Simulation summary

transition-state theory on ωB97M-V//r2SCAN+rVV10 with a CCSD(T) cluster correction gives the reaction BH2* → BH* + H* (decomposition of an adsorbed fragment; the group's H moves to a surface C atom that is two bonds from its site) at two neighbouring top atoms (C-BH2 and bare C) on otherwise H-covered 4H-SiC(000-1) (0.98 nm² cell) (remark: r2SCAN+rVV10 missed its lab check on barriers) a log₁₀ of the first-order rate constant for barrier crossing at 1100 °C, in s⁻¹ of 8.6, a log₁₀ of the first-order rate constant for barrier crossing at 1350 °C, in s⁻¹ of 9.3 and a log₁₀ of the first-order rate constant for barrier crossing at 1600 °C, in s⁻¹ of 9.8.
transition-state theory on rev-vdW-DF2//r2SCAN+rVV10 gives the etch step *IrO + *O → IrO2(g) (the Ir is an adatom, and takes O from the terrace) on Ir(111) with 3.9 O per nm² on its terrace (1.02 nm² cell) (remark: not checked against measurements; a higher saddle may lie on the way; the products lie above the transition state) a log10 of the barrier-crossing rate constant in s⁻¹ at 25 °C of 0.8, a log10 of the barrier-crossing rate constant in s⁻¹ at 250 °C of 6.1 and a log10 of the barrier-crossing rate constant in s⁻¹ at 600 °C of 8.9.
transition-state theory on HSE06-D3(BJ)//r2SCAN+rVV10 gives the reaction Si2H6(g) → Si2H5* + H* (dissociative adsorption) at the two atoms of one dimer (bare Ge and bare Ge) on clean, 2×1-reconstructed three-layer Ge film on Si(001) (2.36 nm² cell) (remark: r2SCAN+rVV10 missed its lab check on barriers) a log10 of the rate coefficient in s⁻¹ for crossing the barrier out of the adsorbed state at 800 °C of 9.3 and a log10 of the rate coefficient in s⁻¹ for crossing the barrier out of the adsorbed state at 1000 °C of 9.8.
transition-state theory on RPBE//r2SCAN+rVV10 gives the etch step (*O)Si(OH)3 + H2O(g) + H2O(g) → *OH + H2O(g) + Si(OH)4(g) (H2O breaking the last Si-O back bond, with a second H2O as the proton's relay; once the site has reacted with 1 H2O) on α-quartz SiO2(0001) surface with 9.7 geminal OH groups per nm² (1.44 nm² cell) (remark: r2SCAN+rVV10 missed its lab check on barriers; a higher saddle may lie on the way; the products lie above the transition state) a common logarithm of the rate coefficient in s⁻¹ for crossing the barrier from the adsorbed state at 25 °C of -34.3, a common logarithm of the rate coefficient in s⁻¹ for crossing the barrier from the adsorbed state at 250 °C of -14.8 and a common logarithm of the rate coefficient in s⁻¹ for crossing the barrier from the adsorbed state at 600 °C of -4.5.
transition-state theory on r2SCAN+rVV10 predicts that the reaction H* + H* → H2(g) (recombinative desorption) at neighbouring atoms of two dimers in one row (Si-H and Si-H) on hydrogen-passivated silicon (001) 2×1 surface with one buried P atom just under the reaction site (2.36 nm² cell) (remark: this method missed its lab check on barriers) has a log₁₀ of the first-order rate constant for barrier crossing at 400 °C, in s⁻¹ of 1.5, a log₁₀ of the first-order rate constant for barrier crossing at 600 °C, in s⁻¹ of 4.3, a log₁₀ of the first-order rate constant for barrier crossing at 800 °C, in s⁻¹ of 6.0 and a log₁₀ of the first-order rate constant for barrier crossing at 1000 °C, in s⁻¹ of 7.2.
transition-state theory on HSE06-D3(BJ)//r2SCAN+rVV10 predicts that the reaction Cl* + H* → HCl(g) (recombinative desorption) at the two atoms of one dimer (Ge-Cl and Ge-H) on otherwise H-covered Ge(001)-2×1, strained by −1.5% in its plane (2.48 nm² cell) (remark: r2SCAN+rVV10 missed its lab check on barriers; the products lie above the transition state) has a log₁₀ of the first-order rate constant for barrier crossing at 300 °C, in s⁻¹ of -2.1, a log₁₀ of the first-order rate constant for barrier crossing at 400 °C, in s⁻¹ of 0.2 and a log₁₀ of the first-order rate constant for barrier crossing at 500 °C, in s⁻¹ of 1.9.
transition-state theory on RPBE//r2SCAN+rVV10 predicts that the reaction H* + H* → H2(g) (recombinative desorption) at neighbouring atoms of two dimers in one row (Si-H and Si-H) on otherwise clean 2×1-reconstructed Si(001) with one Sn atom at the closest like top site that shares no bond with the site (2.36 nm² cell) (remark: r2SCAN+rVV10 missed its lab check on barriers; a bare dimer is flat rather than buckled in some state) has a log₁₀ of the first-order rate constant for barrier crossing at 400 °C, in s⁻¹ of -0.8, a log₁₀ of the first-order rate constant for barrier crossing at 600 °C, in s⁻¹ of 2.6, a log₁₀ of the first-order rate constant for barrier crossing at 800 °C, in s⁻¹ of 4.8 and a log₁₀ of the first-order rate constant for barrier crossing at 1000 °C, in s⁻¹ of 6.3.
transition-state theory on r2SCAN+rVV10 gives the reaction GeH4(g) → GeH3* + H* (dissociative adsorption) at the two atoms of one dimer (bare Si and bare Si) on 2×1 reconstruction of the clean Si(001) surface (2.36 nm² cell) (remark: this method missed its lab check on barriers) a log10 of the rate coefficient in s⁻¹ for crossing the barrier out of the adsorbed state at 800 °C of 10.7 and a log10 of the rate coefficient in s⁻¹ for crossing the barrier out of the adsorbed state at 1000 °C of 10.9.
transition-state theory on rev-vdW-DF2//r2SCAN+rVV10 gives the reaction N-H* + SiH3(NSi2H6) → N-SiH3* + disilazane (first ligand exchange) on (0001) surface of β-Si3N4 covered by 6.0 NH2 and 6.0 NH per nm² (1.50 nm² cell) (remark: r2SCAN+rVV10 missed its lab check on barriers; a higher saddle may lie on the way; a lower path may exist) a log10 of the rate coefficient in s⁻¹ for crossing the barrier out of the adsorbed state at 300 °C of 3.5 and a log10 of the rate coefficient in s⁻¹ for crossing the barrier out of the adsorbed state at 400 °C of 4.7.
transition-state theory on HSE06-D3(BJ)//r2SCAN+rVV10 gives the etch step *NH2 + *NH → *N + NH3(g) (NH3 forming from NH2 and a neighbouring NH; once the site has reacted with 3 HCl) on clean GaN(10-10) (0.99 nm² cell) (remark: not checked against measurements; the initial surface may have a lower form; the products lie above the transition state) a base-10 logarithm of the rate constant k (s⁻¹) for crossing the activation barrier at 25 °C of -40.5, a base-10 logarithm of the rate constant k (s⁻¹) for crossing the activation barrier at 250 °C of -17.1 and a base-10 logarithm of the rate constant k (s⁻¹) for crossing the activation barrier at 600 °C of -4.6.
transition-state theory on HSE06-D3(BJ)//r2SCAN+rVV10 predicts that the reaction Sb (adatom) + Ge (top layer) → Sb (top layer) + Ge (adatom) (an adatom's exchange into the top layer) on 2×1 reconstruction of the clean Ge(001) surface (2.56 nm² cell) (remark: not checked against measurements) has a log₁₀ of the first-order rate constant for barrier crossing at 300 °C, in s⁻¹ of 6.6, a log₁₀ of the first-order rate constant for barrier crossing at 400 °C, in s⁻¹ of 7.5 and a log₁₀ of the first-order rate constant for barrier crossing at 500 °C, in s⁻¹ of 8.2.
transition-state theory on HSE06-D3(BJ)//r2SCAN+rVV10 gives the reaction H* + H* → H2(g) (recombinative desorption) at two neighbouring top atoms (C-H and C-H) on H-covered diamond(111) (0.88 nm² cell) (remark: r2SCAN+rVV10 missed its lab check on barriers; a spin crossing wasn't calculated) a base-10 logarithm of the rate constant in s⁻¹ for crossing the activation barrier at 700 °C of -7.4, a base-10 logarithm of the rate constant in s⁻¹ for crossing the activation barrier at 900 °C of -3.6 and a base-10 logarithm of the rate constant in s⁻¹ for crossing the activation barrier at 1100 °C of -0.8.
transition-state theory on rev-vdW-DF2//r2SCAN+rVV10 predicts that the reaction SiH2Cl2(g) → SiH2Cl* + Cl* (dissociative adsorption) at the two atoms of one dimer (bare Si and bare Si) on Si(001)-(2×1) with H on the surrounding sites and one subsurface As atom right under the reaction site (2.36 nm² cell) (remark: r2SCAN+rVV10 missed its lab check on barriers; a barrierless path may exist) has a log10 of the rate coefficient in s⁻¹ for crossing the barrier out of the adsorbed state at 800 °C of 10.4 and a log10 of the rate coefficient in s⁻¹ for crossing the barrier out of the adsorbed state at 1000 °C of 10.6.
transition-state theory on ωB97M-V//r2SCAN+rVV10 predicts that the reaction O-H* + Ti(OiPr)4 → O-Ti(OiPr)3* + iPrOH (first ligand exchange) on hydroxylated anatase TiO2(001), with 4.7 terminal OH per nm² (1.28 nm² cell) (remark: r2SCAN+rVV10 missed its lab check on barriers; a barrierless path may exist; a lower path may exist; the products lie above the transition state) has a log10 of the rate coefficient in s⁻¹ for crossing the barrier out of the adsorbed state at 100 °C of 10.9, a log10 of the rate coefficient in s⁻¹ for crossing the barrier out of the adsorbed state at 200 °C of 11.3, a log10 of the rate coefficient in s⁻¹ for crossing the barrier out of the adsorbed state at 300 °C of 11.5 and a log10 of the rate coefficient in s⁻¹ for crossing the barrier out of the adsorbed state at 400 °C of 11.6.
transition-state theory on rev-vdW-DF2//r2SCAN+rVV10 predicts that the reaction O-H* + O-Mg(C5H5)* → (O)2Mg* + CpH (later ligand exchange; following O-H* + MgCp2 → O-Mg(C5H5)* + CpH; the grafted Mg is bonded to one O and two OH of the surface) on hydroxylated alpha-Al2O3 (0001) surface with 15.3 bridging OH groups per square nanometre (1.37 nm² cell) (remark: r2SCAN+rVV10 missed its lab check on barriers; the products lie above the transition state) has a log₁₀ of the first-order rate constant for barrier crossing at 100 °C, in s⁻¹ of 3.7, a log₁₀ of the first-order rate constant for barrier crossing at 200 °C, in s⁻¹ of 5.6, a log₁₀ of the first-order rate constant for barrier crossing at 300 °C, in s⁻¹ of 6.8 and a log₁₀ of the first-order rate constant for barrier crossing at 400 °C, in s⁻¹ of 7.6.
transition-state theory on HSE06-D3(BJ)//r2SCAN+rVV10 gives the reaction O-H* + O-HfBr3* → (O)2HfBr2* + HBr (later ligand exchange; following O-H* + HfBr4 → O-HfBr3* + HBr; the grafted Hf is bonded to two O and one OH of the surface) on hydroxylated monoclinic-phase HfO2 (-111), OH site density 2.3 per nm² terminal plus 2.3 per nm² bridging (1.31 nm² cell) (remark: r2SCAN+rVV10 missed its lab check on barriers; a lower path may exist; other bonds change too; the products lie above the transition state; the saddle may be that of another motion) a log₁₀ of the first-order rate constant for barrier crossing at 100 °C, in s⁻¹ of -13.1, a log₁₀ of the first-order rate constant for barrier crossing at 200 °C, in s⁻¹ of -7.5, a log₁₀ of the first-order rate constant for barrier crossing at 300 °C, in s⁻¹ of -3.8 and a log₁₀ of the first-order rate constant for barrier crossing at 400 °C, in s⁻¹ of -1.3.